DFT results

According to HSE12s, the (100) surface of Sr2TiO3F2 (space group P4/nmm) (9.4 Å film) has an ionization energy of 6.50 eV.